Simulation summary

When the oxygen–tellurium complex (O_{P}–Te_{P}) in zinc-blende GaP is calculated with r2SCAN, the binding energy Eb for O_{P}[+] + Te_{P}[+] → (O_{P}–Te_{P})[2+] (energy cost of separating the pair) is -0.15 eV. When the chlorine–magnesium complex (Cl_{O}–Mg_{Zr}) in monoclinic ZrO2 in P21/c, no. 14 is calculated with r2SCAN (remark: the host may rearrange around Cl_O–Mg_Zr(+1)), the transition level ε(+/3+) measured from the VBM is -0.11 eV and the transition level ε(−/+) measured from the VBM is 0.46 eV. When the (010) surface of Y2Co3Si5 in Ibam (ending in Si over YCo) is calculated with r2SCAN, the outward shift δz of outer Si atoms with respect to mid-slab is -0.43 Å. We ran HSE06 on the (10-10) surface of WScBiO6 in P-31c, no. 163 (terminated by Sc (out of ScW), with 2 O, 2 O, W (out of ScW) and 2 O beneath, from the bulk band edges) and found that its ionization potential is 5.04 eV.